First-principles data

crystal  symmetry  case  theory  remark  result
TeSe  No. 1  hole carriers  HSE06 + spin-orbit coupling  -  peak relaxation-time-normalized power factor at 300 K 26 ×10¹⁰ W/(m K² s); peak relaxation-time-normalized power factor at 600 K 68 ×10¹⁰ W/(m K² s); peak relaxation-time-normalized power factor at 900 K 100 ×10¹⁰ W/(m K² s)
ZnAgPS₄  No. 82  electron transport  HSE06 + spin-orbit coupling  -  peak relaxation-time-normalized power factor at 300 K 24 ×10¹⁰ W/(m K² s); peak relaxation-time-normalized power factor at 600 K 41 ×10¹⁰ W/(m K² s); peak relaxation-time-normalized power factor at 900 K 46 ×10¹⁰ W/(m K² s)
GaS (gallium monosulfide)  No. 166  electron transport  r2SCAN + spin-orbit coupling  -  maximum PF/τ at 300 K with a Seebeck coefficient of at least 100 μV/K in magnitude 18 ×10¹⁰ W/(m K² s)
Ca₃WO₆ (tricalcium tungstate)  No. 12  electron transport  r2SCAN + spin-orbit coupling  -  peak relaxation-time-normalized power factor at 300 K 13 ×10¹⁰ W/(m K² s); peak relaxation-time-normalized power factor at 600 K 27 ×10¹⁰ W/(m K² s); peak relaxation-time-normalized power factor at 900 K 34 ×10¹⁰ W/(m K² s)
Zn₂MgTe₃  No. 9  electron transport  HSE06 + spin-orbit coupling  -  peak relaxation-time-normalized power factor at 300 K 8.0 ×10¹⁰ W/(m K² s); peak relaxation-time-normalized power factor at 600 K 27 ×10¹⁰ W/(m K² s); peak relaxation-time-normalized power factor at 900 K 54 ×10¹⁰ W/(m K² s)
In₃AgSb₂Te₂  No. 115  electron transport  HSE06 + spin-orbit coupling  -  maximum PF/τ at 300 K with a Seebeck coefficient of at least 100 μV/K in magnitude 0.66 ×10¹⁰ W/(m K² s); maximum PF/τ at 600 K with a Seebeck coefficient of at least 100 μV/K in magnitude 2.0 ×10¹⁰ W/(m K² s)
InBi₃S₆  No. 36  electron transport  r2SCAN + spin-orbit coupling  The undoped crystal's own electrons and holes change the coefficient by 10 μV/K or more up to 10¹⁸ per cm³ at 900 K, and the second set's often at heavier doping and lower temperature too. Those values hang on the gap, and on giving electrons and holes the same relaxation time. r2SCAN usually makes a gap too narrow. HSE06 gives these bands a gap of 1.46 eV  peak relaxation-time-normalized power factor at 300 K 7.4 ×10¹⁰ W/(m K² s); peak relaxation-time-normalized power factor at 600 K 15 ×10¹⁰ W/(m K² s); peak relaxation-time-normalized power factor at 900 K 20 ×10¹⁰ W/(m K² s)
C₂H₅KN₃O₃PS₂  No. 2  hole carriers  r2SCAN + spin-orbit coupling  The holes are so heavy that they may hop rather than move in bands, which the calculation assumes  peak relaxation-time-normalized power factor at 300 K 3.4 ×10¹⁰ W/(m K² s); peak relaxation-time-normalized power factor at 600 K 2.9 ×10¹⁰ W/(m K² s); peak relaxation-time-normalized power factor at 900 K 2.5 ×10¹⁰ W/(m K² s)
Al₂CaTe₄  No. 125  electron transport  HSE06 + spin-orbit coupling  -  maximum PF/τ at 300 K with a Seebeck coefficient of at least 100 μV/K in magnitude 2.7 ×10¹⁰ W/(m K² s)
brushite CaHPO₄·2H₂O  -  electron transport  HSE06 + spin-orbit coupling  -  peak relaxation-time-normalized power factor at 300 K 2.9 ×10¹⁰ W/(m K² s); peak relaxation-time-normalized power factor at 600 K 8.3 ×10¹⁰ W/(m K² s); peak relaxation-time-normalized power factor at 900 K 15 ×10¹⁰ W/(m K² s)
InGa2F9  P321  holes  r2SCAN + spin-orbit coupling  The holes are so heavy that they may hop rather than move in bands, which the calculation assumes  peak relaxation-time-normalized power factor at 300 K 12 ×10¹⁰ W/(m K² s); peak relaxation-time-normalized power factor at 600 K 12 ×10¹⁰ W/(m K² s); peak relaxation-time-normalized power factor at 900 K 11 ×10¹⁰ W/(m K² s)
GeF₂ (germanium(II) fluoride)  No. 62  electron transport  r2SCAN + spin-orbit coupling  -  peak relaxation-time-normalized power factor at 300 K 9.1 ×10¹⁰ W/(m K² s); peak relaxation-time-normalized power factor at 600 K 24 ×10¹⁰ W/(m K² s); peak relaxation-time-normalized power factor at 900 K 41 ×10¹⁰ W/(m K² s)
YAl3C3  P63/mmc  electrons  HSE06 + spin-orbit coupling  -  peak relaxation-time-normalized power factor at 300 K 10 ×10¹⁰ W/(m K² s); peak relaxation-time-normalized power factor at 600 K 29 ×10¹⁰ W/(m K² s); peak relaxation-time-normalized power factor at 900 K 53 ×10¹⁰ W/(m K² s)
KSr4(BO3)3  Ama2  holes  HSE06 + spin-orbit coupling  The holes are so heavy that they may hop rather than move in bands, which the calculation assumes  peak relaxation-time-normalized power factor at 300 K 4.2 ×10¹⁰ W/(m K² s); peak relaxation-time-normalized power factor at 600 K 3.5 ×10¹⁰ W/(m K² s); peak relaxation-time-normalized power factor at 900 K 2.9 ×10¹⁰ W/(m K² s)
PtS₂ (platinum(IV) sulfide)  No. 166  electron transport  HSE06 + spin-orbit coupling  -  peak relaxation-time-normalized power factor at 300 K 32 ×10¹⁰ W/(m K² s); peak relaxation-time-normalized power factor at 600 K 91 ×10¹⁰ W/(m K² s); peak relaxation-time-normalized power factor at 900 K 150 ×10¹⁰ W/(m K² s)
tetragonal cuprous sulfide  -  electron transport  r2SCAN + spin-orbit coupling  The undoped crystal's own electrons and holes change the coefficient by 10 μV/K or more up to 10¹⁸ per cm³ at 900 K, and the second set's often at heavier doping and lower temperature too. Those values hang on the gap, and on giving electrons and holes the same relaxation time. r2SCAN usually makes a gap too narrow. HSE06 gives these bands a gap of 1.73 eV  peak relaxation-time-normalized power factor at 300 K 8.1 ×10¹⁰ W/(m K² s); peak relaxation-time-normalized power factor at 600 K 28 ×10¹⁰ W/(m K² s); peak relaxation-time-normalized power factor at 900 K 52 ×10¹⁰ W/(m K² s)
ScPS₄ (scandium thiophosphate)  No. 2  electron transport  r2SCAN + spin-orbit coupling  -  peak relaxation-time-normalized power factor at 300 K 8.5 ×10¹⁰ W/(m K² s); peak relaxation-time-normalized power factor at 600 K 16 ×10¹⁰ W/(m K² s); peak relaxation-time-normalized power factor at 900 K 21 ×10¹⁰ W/(m K² s)
Mg7SiN6  Ibam  holes  r2SCAN + spin-orbit coupling  -  maximum PF/τ at 300 K with a Seebeck coefficient of at least 100 μV/K in magnitude 4.7 ×10¹⁰ W/(m K² s)
Ta₂ZnN₄  No. 227  hole carriers  HSE06 + spin-orbit coupling  -  peak relaxation-time-normalized power factor at 300 K 14 ×10¹⁰ W/(m K² s); peak relaxation-time-normalized power factor at 600 K 45 ×10¹⁰ W/(m K² s); peak relaxation-time-normalized power factor at 900 K 78 ×10¹⁰ W/(m K² s)
RbErO2  R-3m  electrons  DFT-HSE06  -  peak relaxation-time-normalized power factor at 300 K 11 ×10¹⁰ W/(m K² s); peak relaxation-time-normalized power factor at 600 K 32 ×10¹⁰ W/(m K² s); peak relaxation-time-normalized power factor at 900 K 62 ×10¹⁰ W/(m K² s)
LiBeSb  P63mc  holes  HSE06 + spin-orbit coupling  -  maximum PF/τ at 300 K with a Seebeck coefficient of at least 100 μV/K in magnitude 4.0 ×10¹⁰ W/(m K² s)
Mg₂PN₃  No. 36  electron transport  HSE06 + spin-orbit coupling  -  peak relaxation-time-normalized power factor at 300 K 11 ×10¹⁰ W/(m K² s); peak relaxation-time-normalized power factor at 600 K 38 ×10¹⁰ W/(m K² s); peak relaxation-time-normalized power factor at 900 K 67 ×10¹⁰ W/(m K² s)
CuTe₂Br  No. 14  hole carriers  r2SCAN + spin-orbit coupling  The undoped crystal's own electrons and holes change the coefficient by 10 μV/K or more up to 10¹⁸ per cm³ at 600 K and up to 10²⁰ at 900 K, and the second set's often at heavier doping and lower temperature too. Those values, of which some even have their sign reversed, hang on the gap, and on giving electrons and holes the same relaxation time. r2SCAN usually makes a gap too narrow. HSE06 gives these bands a gap of 1.25 eV  peak relaxation-time-normalized power factor at 300 K 16 ×10¹⁰ W/(m K² s); peak relaxation-time-normalized power factor at 600 K 21 ×10¹⁰ W/(m K² s); peak relaxation-time-normalized power factor at 900 K 22 ×10¹⁰ W/(m K² s)
PtSnO4  I41md  holes  r2SCAN + spin-orbit coupling  The undoped crystal's own electrons and holes change the coefficient by 10 μV/K or more up to 10¹⁸ per cm³ at 900 K, and the second set's often at heavier doping and lower temperature too. Those values hang on the gap, and on giving electrons and holes the same relaxation time. r2SCAN usually makes a gap too narrow. HSE06 gives these bands a gap of 2.63 eV  peak relaxation-time-normalized power factor at 300 K 14 ×10¹⁰ W/(m K² s); peak relaxation-time-normalized power factor at 600 K 19 ×10¹⁰ W/(m K² s); peak relaxation-time-normalized power factor at 900 K 20 ×10¹⁰ W/(m K² s)
MgP₂  No. 64  electron transport  r2SCAN + spin-orbit coupling  -  maximum PF/τ at 300 K with a Seebeck coefficient of at least 100 μV/K in magnitude 1.8 ×10¹⁰ W/(m K² s); maximum PF/τ at 600 K with a Seebeck coefficient of at least 100 μV/K in magnitude 21 ×10¹⁰ W/(m K² s)
ThP2O7  Pa-3  holes  HSE06 + spin-orbit coupling  The holes are so heavy that they may hop rather than move in bands, which the calculation assumes  peak relaxation-time-normalized power factor at 300 K 6.6 ×10¹⁰ W/(m K² s); peak relaxation-time-normalized power factor at 600 K 6.2 ×10¹⁰ W/(m K² s); peak relaxation-time-normalized power factor at 900 K 6.2 ×10¹⁰ W/(m K² s)
Ag₂GeP₂  No. 122  electron transport  HSE06 + spin-orbit coupling  -  peak relaxation-time-normalized power factor at 300 K 2.7 ×10¹⁰ W/(m K² s); peak relaxation-time-normalized power factor at 600 K 7.0 ×10¹⁰ W/(m K² s); peak relaxation-time-normalized power factor at 900 K 12 ×10¹⁰ W/(m K² s)
CaBa₃O₄  No. 38  electron transport  HSE06 + spin-orbit coupling  -  maximum PF/τ at 300 K with a Seebeck coefficient of at least 100 μV/K in magnitude 4.2 ×10¹⁰ W/(m K² s); maximum PF/τ at 600 K with a Seebeck coefficient of at least 100 μV/K in magnitude 27 ×10¹⁰ W/(m K² s)
orthorhombic potassium sulfocyanate  -  electron transport  HSE06 + spin-orbit coupling  -  peak relaxation-time-normalized power factor at 300 K 11 ×10¹⁰ W/(m K² s); peak relaxation-time-normalized power factor at 600 K 31 ×10¹⁰ W/(m K² s); peak relaxation-time-normalized power factor at 900 K 44 ×10¹⁰ W/(m K² s)
SrCaZnP2  Cmc21  electrons  r2SCAN + spin-orbit coupling  The undoped crystal's own electrons and holes change the coefficient by 10 μV/K or more up to 10¹⁸ per cm³ at 600 K and up to 10¹⁹ at 900 K, and the second set's often at heavier doping and lower temperature too. Those values hang on the gap, and on giving electrons and holes the same relaxation time. r2SCAN usually makes a gap too narrow. HSE06 gives these bands a gap of 0.99 eV  peak relaxation-time-normalized power factor at 300 K 7.3 ×10¹⁰ W/(m K² s); peak relaxation-time-normalized power factor at 600 K 14 ×10¹⁰ W/(m K² s); peak relaxation-time-normalized power factor at 900 K 20 ×10¹⁰ W/(m K² s)
Sr₆TeSe₅  No. 12  electron transport  r2SCAN + spin-orbit coupling  -  peak relaxation-time-normalized power factor at 300 K 10 ×10¹⁰ W/(m K² s); peak relaxation-time-normalized power factor at 600 K 27 ×10¹⁰ W/(m K² s); peak relaxation-time-normalized power factor at 900 K 46 ×10¹⁰ W/(m K² s)
Sb₈Se₃S₉  No. 2  hole carriers  DFT-HSE06  -  peak relaxation-time-normalized power factor at 300 K 8.2 ×10¹⁰ W/(m K² s); peak relaxation-time-normalized power factor at 600 K 18 ×10¹⁰ W/(m K² s); peak relaxation-time-normalized power factor at 900 K 23 ×10¹⁰ W/(m K² s)